Simulation summary

clean RuAl(110), surface Ru atom (bonded to 2 H, 6 Al and 4 Ru; 0.1 Å above the adsorbate-free surface's top heavy atom) beside reacted CoCp2 (split into C10H8Co (on Ru) and 2 × H (on Ru)), at a coverage of 1.00/nm²; r²SCAN ΔSCF on r²SCAN+rVV10 geometries (remark: its lab check passed, but had no case like this; other products may be lower); core-level Ru 3d5/2 binding-energy shift (relative to the substrate's own line): 0.19 eV; initial-state part of the Ru 3d5/2 shift (relative to the substrate's own line): 0.28 eV; final-state (screening) part of the Ru 3d5/2 shift (relative to the substrate's own line): -0.09 eV